9R-ZnS (R3m)
functional: r2SCAN0
calculated smallest direct gap: 4.456 eV
experimental value: ZnS (sphalerite, F-43m): band gap 3.54 eV (298 K)

RaNiBr6 (R-3m)
functional: HSE06
remark: doubtful
calculated smallest direct gap: 0.709 eV